Computed values

Compound	Space group	Method	Result
C8H8Cu3Na2O16	P-1	r2SCAN+rVV10 shifted to the HSE06 gap	refractive index n (λ → ∞) 1.60; optical dielectric constant 2.57; RI at 589 nm 1.63; Δn(λ → ∞) 0.054; birefringence value (Δn) at λ = 589 nm 0.057; constringence 28
MoMn2Co	No. 225	r²SCAN	saturation magnetic polarisation J_s 1.19 T; DOS spin polarization at E_F 29 %
TlIr(SO4)2	P-3	r²SCAN	thallium electric field gradient (V_zz) 5.83 ×10²¹ V/m²; Tl-site field-gradient asymmetry parameter 0.00; sulfur electric field gradient (V_zz) -3.35 ×10²¹ V/m²; S-site field-gradient asymmetry parameter 0.00; magnitude of C_Q(S) 5.61 MHz; highest pure quadrupole resonance frequency of sulfur 2.81 MHz
KMo2O2F9	No. 13	r2SCAN+rVV10 shifted to the HSE06 gap	refractive index n (λ → ∞) 1.71; optical dielectric constant 2.93; RI at 589 nm 1.74; Δn(λ → ∞) 0.114; birefringence value (Δn) at λ = 589 nm 0.121; constringence 37
Cu4MnCl6F	No. 216	r2SCAN+U	11 component of the elastic stiffness tensor in Voigt notation 50.2 GPa; 12 component of the elastic stiffness tensor in Voigt notation 42.1 GPa; 44 component of the elastic stiffness tensor in Voigt notation 14.5 GPa
Mg6Au2Al	No. 71	r²SCAN	Fermi-level density of states 0.30 per eV per atom
Y2InS	No. 166	r2SCAN+rVV10	sulfur electric field gradient (V_zz) -0.42 ×10²¹ V/m²; S-site field-gradient asymmetry parameter 0.00; magnitude of C_Q(S) 0.702 MHz; highest pure quadrupole resonance frequency of sulfur 0.351 MHz
KHgZnF6	P-31c	r²SCAN	Hg 5d partial density of states at the Fermi level per eV per Hg atom 1.07; Zn 3d partial density of states at the Fermi level per eV per Zn atom 0.31; F 2p partial density of states at the Fermi level per eV per F atom 0.50